Crystal & System & Functional & Remark & Result \\
\hline
Si(100)-(2×1):OH,H (one pair per dimer, OH confined to one side of the dimer row) & reaction Si-H* + RuCp2 → Si-Ru(C5H5)* + CpH (with further changes of bonds; RuCp2 = bis(cyclopentadienyl)ruthenium), 1.18 nm² cell, gas at 10 Pa & transition-state theory on r2SCAN+rVV10 & this method missed its lab check on sticking probabilities; other bonds change too & log10 of the site-normalized net reaction rate in s⁻¹ at 150 °C, with competing channels neglected -18.2; log10 of the site-normalized net reaction rate in s⁻¹ at 250 °C, with competing channels neglected -14.5; log10 of the site-normalized net reaction rate in s⁻¹ at 350 °C, with competing channels neglected -12.0; log10 of the site-normalized net reaction rate in s⁻¹ at 450 °C, with competing channels neglected -10.2 \\
hydroxylated hexagonal La2O3(0001), with 10.0 OH per nm² & reaction O-H* + MoCl5 → O-MoCl4* + HCl at a full inhibitor layer of butanethiol (bound by BuSH + OH* → C4H9S* + H2O; 5.8 per nm²), 1.20 nm² cell, gas at 10 Pa & transition-state theory on rev-vdW-DF2//r2SCAN+rVV10 & not checked against measurements; from a constrained structure, not a true saddle; the final products' energy is unknown; the slab has a lower form; the surface has many forms, and lower ones may exist; with estimated vibrations & log10 of the site-normalized net reaction rate in s⁻¹ at 250 °C, with competing channels neglected -43.5; log10 of the site-normalized net reaction rate in s⁻¹ at 400 °C, with competing channels neglected -34.2; log10 of the site-normalized net reaction rate in s⁻¹ at 550 °C, with competing channels neglected -28.2 \\
clean Cu(111) surface & reaction HfCp(OMe)3 → Hf(C5H5)(OMe)2* + OMe* (HfCp(OMe)3 = (cyclopentadienyl)trimethoxohafnium) at a full inhibitor layer of butanethiol (bound by BuSH → C4H9S* + ½ H2; 6.1 per nm²), less one molecule per cell,, 1.48 nm² cell, gas at 10 Pa & transition-state theory on rev-vdW-DF2//r2SCAN+rVV10 & not checked against measurements; a product has no bond to the surface, and might desorb; includes a rearrangement of the surface; the inhibitors move aside, over an unknown barrier; the product can fall back, so it assumes a further step that takes 1 s; with estimated vibrations & log10 of the site-normalized net reaction rate in s⁻¹ at 150 °C, with competing channels neglected -33.4; log10 of the site-normalized net reaction rate in s⁻¹ at 250 °C, with competing channels neglected -29.2; log10 of the site-normalized net reaction rate in s⁻¹ at 350 °C, with competing channels neglected -27.1 \\
OH-terminated amorphous HfO$_{2}$ (6.7 OH nm⁻²) & reaction O-[C3H9Si]* + InMe3 → O-InMe2* + [C3H9Si]Me (InMe3 = trimethylindium) at a full inhibitor layer of (dimethylamino)trimethylsilane (bound by SiMe3(NMe2) + H* → SiC3H9* + C2H7N; 2.5 per nm²), less one molecule per cell,, 1.19 nm² cell, gas at 10 Pa & transition-state theory on HSE06-D3(BJ)//r2SCAN+rVV10 & not checked against measurements; one patch of a glass that a learned potential made; with estimated vibrations & log10 of the site-normalized net reaction rate in s⁻¹ at 150 °C, with competing channels neglected -17.9; log10 of the site-normalized net reaction rate in s⁻¹ at 250 °C, with competing channels neglected -14.6; log10 of the site-normalized net reaction rate in s⁻¹ at 350 °C, with competing channels neglected -12.7 \\
clean TiN (100) facet & reaction Ru(cymene)(chd) → Ru(chd)* + cymene* (Ru(cymene)(chd) = (1,3-cyclohexadiene)(p-cymene)ruthenium) at a full inhibitor layer of acetic acid (bound by AcOH → C2H3O2* + ½ H2; 5.6 per nm²), less one molecule per cell,, 1.78 nm² cell, gas at 10 Pa & transition-state theory on optB88-vdW//r2SCAN+rVV10 & not checked against measurements; from a constrained structure, not a true saddle; the final products' energy is unknown; with estimated vibrations & log10 of the site-normalized net reaction rate in s⁻¹ at 150 °C, with competing channels neglected -48.1; log10 of the site-normalized net reaction rate in s⁻¹ at 250 °C, with competing channels neglected -39.3; log10 of the site-normalized net reaction rate in s⁻¹ at 350 °C, with competing channels neglected -33.4 \\
methylated amorphous SiO$_{2}$ as a model for SiOCH, with 2.8 Si–CH$_{3}$ nm⁻² and 1.4 OH nm⁻² & reaction C4H7O2* + H2 → nPrCOOH + H* at a full inhibitor layer of butanoic acid (bound by nPrCOOH + OH* → C4H7O2* + H2O; 0.7 per nm²), 1.45 nm² cell, gas at 10 Pa & transition-state theory on rev-vdW-DF2//r2SCAN+rVV10 & r2SCAN+rVV10 missed its lab check on layers' densities and losses; one patch of a glass that a learned potential made; the slab may have a lower form & log10 of the site-normalized net reaction rate in s⁻¹ at 150 °C, with competing channels neglected -14.9; log10 of the site-normalized net reaction rate in s⁻¹ at 250 °C, with competing channels neglected -11.6; log10 of the site-normalized net reaction rate in s⁻¹ at 350 °C, with competing channels neglected -9.4; log10 of the site-normalized net reaction rate in s⁻¹ at 450 °C, with competing channels neglected -7.8 \\
clean W(110) surface & reaction HfCp(OMe)3 → Hf(C5H5)(OMe)2* + OMe* (HfCp(OMe)3 = (cyclopentadienyl)trimethoxohafnium) at a full inhibitor layer of butanethiol (bound by BuSH → C4H9S* + ½ H2; 6.1 per nm²), 1.48 nm² cell, gas at 10 Pa & transition-state theory on optB88-vdW//r2SCAN+rVV10 & not checked against measurements; from a constrained structure, not a true saddle; the final products' energy is unknown; the inhibitors move aside, over an unknown barrier; with estimated vibrations & log10 of the site-normalized net reaction rate in s⁻¹ at 150 °C, with competing channels neglected -93.0; log10 of the site-normalized net reaction rate in s⁻¹ at 250 °C, with competing channels neglected -76.5; log10 of the site-normalized net reaction rate in s⁻¹ at 350 °C, with competing channels neglected -65.2 \\
clean Co(0001) surface & reaction [C4H9O3P]H* + MoCl5 → [C4H9O3P]MoCl4* + HCl at a full inhibitor layer of butylphosphonic acid (bound by BuPO3H2 → PC4H10O3* + ½ H2; 5.4 per nm²), less one molecule per cell,, 1.47 nm² cell, gas at 10 Pa & transition-state theory on rev-vdW-DF2//r2SCAN+rVV10 & not checked against measurements; an upper limit; assumes that the by-product leaves freely; each molecule is taken to wait as the bound ion; from a constrained structure, not a true saddle; its electronic state is in doubt; the adsorbed precursor is ionized, so this holds only at about one per cell; the final products' energy is unknown; the top may be a constrained point on the way into the layer; with estimated vibrations & log10 of the site-normalized net reaction rate in s⁻¹ at 250 °C, with competing channels neglected -5.9; log10 of the site-normalized net reaction rate in s⁻¹ at 400 °C, with competing channels neglected -4.7; log10 of the site-normalized net reaction rate in s⁻¹ at 550 °C, with competing channels neglected -3.9 \\
hydroxylated monoclinic ZrO2(-111), with 4.5 bridging OH per nm² & reaction C2H5O* + H2 → EtOH + H* at a full inhibitor layer of ethanol (bound by EtOH + OH* → C2H5O* + H2O; 4.5 per nm²), 1.33 nm² cell, gas at 10 Pa & transition-state theory on HSE06-D3(BJ)//r2SCAN+rVV10 & r2SCAN+rVV10 missed its lab check on layers' densities and losses & log10 of the site-normalized net reaction rate in s⁻¹ at 150 °C, with competing channels neglected -15.9; log10 of the site-normalized net reaction rate in s⁻¹ at 250 °C, with competing channels neglected -11.5; log10 of the site-normalized net reaction rate in s⁻¹ at 350 °C, with competing channels neglected -8.6; log10 of the site-normalized net reaction rate in s⁻¹ at 450 °C, with competing channels neglected -6.6 \\
wurtzite CoO(0001) with 5.7 bridging OH per nm² (a model of cobalt's native oxide) & reaction EtOH → OEt* + H* (by O-H scission; EtOH = ethanol), 1.40 nm² cell, gas at 10 Pa & transition-state theory on optB88-vdW//r2SCAN+rVV10 & r2SCAN+rVV10 missed its lab check on sticking probabilities; includes a rearrangement of the surface; no saddle was found; the product can fall back, so it assumes a further step that takes 1 s; this method nearly closes the oxide's gap & log10 of the site-normalized net reaction rate in s⁻¹ at 150 °C, with competing channels neglected 2.4; log10 of the site-normalized net reaction rate in s⁻¹ at 250 °C, with competing channels neglected -0.6; log10 of the site-normalized net reaction rate in s⁻¹ at 350 °C, with competing channels neglected -2.6; log10 of the site-normalized net reaction rate in s⁻¹ at 450 °C, with competing channels neglected -4.1 \\
W native oxide, modeled as a-WO$_{3}$ with 4.1 OH/nm² & reaction [C4H9O3P]H* + HfCl4 → [C4H9O3P]HfCl3* + HCl at a full inhibitor layer of butylphosphonic acid (bound by BuPO3H2 + OH* → PC4H10O3* + H2O; 1.4 per nm²), 1.46 nm² cell, gas at 10 Pa & transition-state theory on optB88-vdW//r2SCAN+rVV10 & not checked against measurements; an unconfirmed saddle; one patch of a glass that a learned potential made; with estimated vibrations & log10 of the site-normalized net reaction rate in s⁻¹ at 150 °C, with competing channels neglected 4.2; log10 of the site-normalized net reaction rate in s⁻¹ at 250 °C, with competing channels neglected 4.1; log10 of the site-normalized net reaction rate in s⁻¹ at 350 °C, with competing channels neglected 4.1 \\
clean Ru(0001) surface & reaction [C4H9S]* + AlEt3 → Et* + [C4H9S]AlEt2 (AlEt3 = triethylaluminium) at a full inhibitor layer of butanethiol (bound by BuSH → C4H9S* + ½ H2; 5.7 per nm²), 1.57 nm² cell, gas at 10 Pa & transition-state theory on rev-vdW-DF2//r2SCAN+rVV10 & not checked against measurements; from a constrained structure, not a true saddle; the final products' energy is unknown; with estimated vibrations & log10 of the site-normalized net reaction rate in s⁻¹ at 150 °C, with competing channels neglected -39.5; log10 of the site-normalized net reaction rate in s⁻¹ at 250 °C, with competing channels neglected -32.5; log10 of the site-normalized net reaction rate in s⁻¹ at 350 °C, with competing channels neglected -27.7 \\
clean TiSi$_{2}$(001) with the C54 structure & reaction MoO2Cl2 → MoO2Cl* + Cl* at a full inhibitor layer of butylphosphonic acid (bound by BuPO3H2 → PC4H10O3* + H*; 3.8 per nm²), less one molecule per cell,, 1.57 nm² cell, gas at 10 Pa & transition-state theory on optB88-vdW//r2SCAN+rVV10 & not checked against measurements; from a constrained structure, not a true saddle; no saddle was found; the slab has a lower form; with estimated vibrations & log10 of the site-normalized net reaction rate in s⁻¹ at 250 °C, with competing channels neglected 4.2; log10 of the site-normalized net reaction rate in s⁻¹ at 400 °C, with competing channels neglected 4.2; log10 of the site-normalized net reaction rate in s⁻¹ at 550 °C, with competing channels neglected 4.1 \\
clean Mo(110) surface & reaction MoF6 → MoF5* + F* at a full inhibitor layer of pyridine (bound by pyridine → C5H4N* + ½ H2; 4.6 per nm²), 1.54 nm² cell, gas at 10 Pa & transition-state theory on rev-vdW-DF2//r2SCAN+rVV10 & not checked against measurements; each molecule is taken to wait as the bound ion; from a constrained structure, not a true saddle; the adsorbed precursor is ionized, so this holds only at about one per cell; the product can fall back, so it assumes a further step that takes 1 s; the top may be a constrained point on the way into the layer; with estimated vibrations & log10 of the site-normalized net reaction rate in s⁻¹ at 250 °C, with competing channels neglected -12.1; log10 of the site-normalized net reaction rate in s⁻¹ at 400 °C, with competing channels neglected -9.6; log10 of the site-normalized net reaction rate in s⁻¹ at 550 °C, with competing channels neglected -8.3 \\
amorphous Si3N4 with 4.3 F and 4.3 NH per nm² & reaction F* + Hf(NEtMe)4 → NEtMe* + HfF(NEtMe)3 (Hf(NEtMe)4 = tetrakis(ethylmethylamido)hafnium), 1.16 nm² cell, gas at 10 Pa & transition-state theory on r2SCAN+rVV10 & this method missed its lab check on sticking probabilities; crowded by its periodic images; its edge-sharing tetrahedra may be unusually reactive; one patch of a glass that a learned potential made; the slab has a lower form; with estimated vibrations & log10 of the site-normalized net reaction rate in s⁻¹ at 150 °C, with competing channels neglected -3.1; log10 of the site-normalized net reaction rate in s⁻¹ at 250 °C, with competing channels neglected -3.6; log10 of the site-normalized net reaction rate in s⁻¹ at 350 °C, with competing channels neglected -3.8; log10 of the site-normalized net reaction rate in s⁻¹ at 450 °C, with competing channels neglected -4.0 \\
clean Pt(111) surface & reaction MoCl5 → MoCl4* + Cl* at a full inhibitor layer of butanal (bound by butanal → C4H7O* + ½ H2; 5.4 per nm²), 1.67 nm² cell, gas at 10 Pa & transition-state theory on optB88-vdW//r2SCAN+rVV10 & not checked against measurements; a product has no bond to the surface, and might desorb; the adsorbed precursor is ionized, so this holds only at about one per cell; the inhibitors move aside, over an unknown barrier; the product can fall back, so it assumes a further step that takes 1 s; the reference layer relaxed to a lower form; with estimated vibrations & log10 of the site-normalized net reaction rate in s⁻¹ at 250 °C, with competing channels neglected -12.8; log10 of the site-normalized net reaction rate in s⁻¹ at 400 °C, with competing channels neglected -13.0; log10 of the site-normalized net reaction rate in s⁻¹ at 550 °C, with competing channels neglected -13.1 \\
a-MoO$_{3}$ with 4.1 OH/nm² (Mo native oxide model) & reaction [C2H3O2]* + MoCl5 → Cl* + [C2H3O2]MoCl4* at a full inhibitor layer of acetic acid (bound by AcOH + OH* → C2H3O2* + H2O; 4.1 per nm²), less one molecule per cell,, 1.46 nm² cell, gas at 10 Pa & transition-state theory on r2SCAN+rVV10 & not checked against measurements; a structure isn't fully relaxed; an unconfirmed saddle; one patch of a glass that a learned potential made; the product can fall back, so it assumes a further step that takes 1 s; the reference layer relaxed to a lower form; with estimated vibrations & log10 of the site-normalized net reaction rate in s⁻¹ at 250 °C, with competing channels neglected -8.1; log10 of the site-normalized net reaction rate in s⁻¹ at 400 °C, with competing channels neglected -9.3; log10 of the site-normalized net reaction rate in s⁻¹ at 550 °C, with competing channels neglected -10.1 \\
amorphous Al2O3 with 7.2 OH per nm² & reaction O-[C6H12BO2]* + MoCl5 → O-MoCl4* + [C6H12BO2]Cl at a full inhibitor layer of pinacolborane (bound by HBpin + H* → BC6H12O2* + H2; 2.7 per nm²), less one molecule per cell,, 1.11 nm² cell, gas at 10 Pa & transition-state theory on optB88-vdW//r2SCAN+rVV10 & not checked against measurements; an unconfirmed saddle; one patch of a glass that a learned potential made; the slab has a lower form; with estimated vibrations & log10 of the site-normalized net reaction rate in s⁻¹ at 250 °C, with competing channels neglected 2.1; log10 of the site-normalized net reaction rate in s⁻¹ at 400 °C, with competing channels neglected 1.3; log10 of the site-normalized net reaction rate in s⁻¹ at 550 °C, with competing channels neglected 0.9 \\
AlN(0001), with NH2 on three in four of the top Al atoms and NH3 on the rest, carrying the product of N-H* + Ru(EtCp)(NC4H4) → N-Ru(EtCp)* + pyrrole & reaction Ru(EtCp)* + H2 → RuH* + EtCpH, 1.00 nm² cell, gas at 10 Pa & transition-state theory on HSE06-D3(BJ)//r2SCAN+rVV10 & not checked against measurements; a higher saddle may lie on the way; the polar slab has an unscreened field; the precursor's own reaction is doubtful; the product can fall back, so it assumes a further step that takes 1 s; with estimated vibrations & log10 of the site-normalized net reaction rate in s⁻¹ at 150 °C, with competing channels neglected -24.4; log10 of the site-normalized net reaction rate in s⁻¹ at 250 °C, with competing channels neglected -20.7; log10 of the site-normalized net reaction rate in s⁻¹ at 350 °C, with competing channels neglected -16.2; log10 of the site-normalized net reaction rate in s⁻¹ at 450 °C, with competing channels neglected -12.9 \\
H-covered Si$_{0.5}$Ge$_{0.5}$(100)-(2×1) in which both atoms of every dimer carry one H each & reaction PH2(tBu) → PH2* + tBu* (opening one of the surface's Si-Ge bonds; PH2(tBu) = (tert-butyl)phosphine), 1.22 nm² cell, gas at 10 Pa & transition-state theory on optB88-vdW//r2SCAN+rVV10 & r2SCAN+rVV10 missed its lab check on sticking probabilities; a lower path may exist; one random arrangement of the alloy; with estimated vibrations & log10 of the site-normalized net reaction rate in s⁻¹ at 150 °C, with competing channels neglected -19.5; log10 of the site-normalized net reaction rate in s⁻¹ at 250 °C, with competing channels neglected -15.8; log10 of the site-normalized net reaction rate in s⁻¹ at 350 °C, with competing channels neglected -13.2; log10 of the site-normalized net reaction rate in s⁻¹ at 450 °C, with competing channels neglected -11.6 \\
hydroxylated w-ZnO(0001) with 5.6 bridging OH nm⁻² & reaction O-[C3H9Si]* + Hf(NMe2)4 → O-Hf(NMe2)3* + [C3H9Si]NMe2 (Hf(NMe2)4 = tetrakis(dimethylamido)hafnium) at a full inhibitor layer of (dimethylamino)trimethylsilane (bound by SiMe3(NMe2) + H* → SiC3H9* + C2H7N; 2.8 per nm²), less one molecule per cell,, 1.44 nm² cell, gas at 10 Pa & transition-state theory on HSE06-D3(BJ)//r2SCAN+rVV10 & not checked against measurements; an unconfirmed saddle; the polar slab has an unscreened field; with estimated vibrations & log10 of the site-normalized net reaction rate in s⁻¹ at 150 °C, with competing channels neglected -5.9; log10 of the site-normalized net reaction rate in s⁻¹ at 250 °C, with competing channels neglected -5.2; log10 of the site-normalized net reaction rate in s⁻¹ at 350 °C, with competing channels neglected -5.6 \\